DFT results

orthorhombic Na2Ba4Ru2O11 (#38) was studied in HSE, where its calculated energy gap equals 1.35 eV.
Within HSE, orthorhombic Fe3Pd3Pt2 (#47) is found to have a calculated energy gap of 0.00 eV.